First-principles data

With r2SCAN, we obtain for In3Pd12W (P4/mmm) a resistivity times mean free path along worst axis of 65.7 ×10⁻¹⁶ Ω m².

Calculations on GaBa3O5 (I4/mcm) with r2SCAN yield an electrons per atom (filled shells, O 2p) of 5.2 and a band centre from the Fermi level (filled shells, O 2p) of -1.24 eV.

With r2SCAN, we obtain for GaPt2CaGe (P4/nmm) a formation energy of -0.90 eV/atom.

With r2SCAN, we obtain for In3Ni2Zr3 (P-62m) an interband ε2 (3 eV) of 16 and an interband ε2 (5 eV) of 9.7.

Calculations on PuCe2O4Se (P4/mmm) with HSE06 yield a sizes of the largest moments within atomic spheres (Pu) of 3.73 μB and a sizes of the largest moments within atomic spheres (Ce) of 0.91 μB.

Calculations on Sc8Sb3PTe4 (R-3m) with r2SCAN yield a mean Bader charge (Sc) of 1.58 e, a mean Bader charge (Sb) of -1.70 e, a mean Bader charge (P) of -2.07 e and a mean Bader charge (Te) of -1.36 e.

With r2SCAN, we obtain for MgNb3Ru4 (I4/mmm) a states at the Fermi level of 0.41 per eV per atom.

Calculations on Bi17W3O34 (P1) with r2SCAN+U yield a density of 8.90 g/cm³.

With r2SCAN+U, we obtain for VSn3Sr4O12 (Fmmm) an effective density of valence states at 300 K of 1.5e+20 per cm³, a distance to the next valence band of its spin of 1.30 eV and a distance to the valence top of the other spin of 1.29 eV.

With r2SCAN, we obtain for Cr4Nb2Si3C3 (C2/c) a field gradient Vzz (Nb) of -4.53 ×10²¹ V/m², a field gradient's asymmetry (Nb) of 0.28, a quadrupole coupling size (Nb) of 35.0 MHz and a highest NQR line (Nb) of 5.80 MHz.

Calculations on NiC2N2H4S4 (P21/c) with r2SCAN+rVV10 yield an electrons per atom (filled shells, H 1s) of 0.5, a band centre from the valence band top (filled shells, H 1s) of -9.42 eV, an electrons per atom (filled shells, S 3p) of 4.3 and a band centre from the valence band top (filled shells, S 3p) of -3.42 eV.

With r2SCAN, we obtain for HfMoGe (Pnma) an interband ε2 (0.5 eV) of 69, an interband ε2 (0.75 eV) of 44, an interband ε2 (1 eV) of 31, an interband ε2 (1.25 eV) of 26, an interband ε2 (1.5 eV) of 20 and an interband ε2 (2 eV) of 22.

Calculations on Ti4MoRh3 (I4/mmm) with r2SCAN yield a unscreened plasma energy of free electrons of 3.86 eV, a least unscreened plasma energy over polarisations of 3.24 eV, a lowest plasmon of 10.71 eV, a sunlight absorbed by an opaque piece of 40 %, a daylight through a 10 nm film of 12 % and a width of hyperbolic range of 0.00 eV.

With r2SCAN, we obtain for ZnCo2Y2 (Immm) an interband ε2 (3 eV) of 14 and an interband ε2 (5 eV) of 5.6.

Calculations on CoMo (R-3m) with r2SCAN yield a magnetisation of 0.52 T and a spin polarisation at Fermi level of -4 %.

With r2SCAN+rVV10, we obtain for ReCs2I6 (Fm-3m) a mean Bader basin volume (Cs) of 38.5 Å³, a mean Bader basin volume (Re) of 17.3 Å³ and a mean Bader basin volume (I) of 45.9 Å³.